DFT results

MgPt3Ga3 (R-3), (0001) surface, 11.5 Å film by HSE06 hybrid DFT (remark: doubtful: it includes the strain energy of another functional's geometry) → surface energy 1.10 J/m²